Calculated properties

When the spinel MnO4Rh2(100) surface is calculated with r2SCAN+U, the surface energy γ is 1.60 J/m². We ran DFT-r2SCAN on L21 Fe2SiTi and found that its net magnetic moment μ is 0.00 μ_B/atom. We ran DFT-r2SCAN on the (011) surface of Lu7Bi8AlO32 [C2] (remark: may be polar) and found that its surface energy γ is 0.98 J/m². When thulium manganite [#62] is calculated with DFT-r2SCAN, the ρ is 8.28 g/cc and the ΔE vs. competing phases is 27 meV per atom. When the BaOTeZn(11-20) surface [#186] is calculated with r2SCAN+rVV10, the surface energy γ is 0.55 J/m². We ran DFT-HSE06 on O12RuS4Zn15 [#8] and found that its theoretical band gap Eg is 1.12 eV. We ran DFT-r2SCAN on the Co2Fe8Ga(51-1) surface [#12] and found that its r²SCAN adsorption energy of O is -1.012 eV. We ran DFT-HSE06 on ordered GaSb0.125As0.875 [#216] and found that its theoretical band gap including spin-orbit coupling is 0.78 eV. When AlGaTe3 [#9] is calculated with r2SCAN+rVV10, the net magnetic moment μ is 0.00 μ_B/atom. We ran DFT-r2SCAN on MnScSi2 [#55] and found that its bulk modulus B0 is 106 GPa. We ran r2SCAN+rVV10 on the La2Se4Sr(112) surface [#122] and found that its surface energy γ is 0.80 J/m². We ran r2SCAN+rVV10 on the yttrium dodecaboride(211) surface [#225] and found that its surface energy γ is 3.20 J/m². Experiment gives Pt (Fm-3m) a mean surface energy of 2.28 J/m² (at the melting point). When the (110) surface of Pt [Fm-3m] is calculated with DFT-r2SCAN, the surface energy γ is 1.90 J/m². When the K2Se5Th2(010) surface [#63] is calculated with r2SCAN+rVV10, the ionization potential is 3.17 eV. Experiment gives Co2SiO4 (Imma) a density of 5.05 g/cm³ (beta (modified spinel)). When cobalt orthosilicate [#74] is calculated with r2SCAN+U, the ρ is 5.03 g/cc and the ΔE vs. competing phases is 23 meV per atom. We ran HSEsol on PbSnTe2 [P4/mmm] (remark: without spin-orbit coupling) and found that its theoretical band gap Eg is 0.17 eV.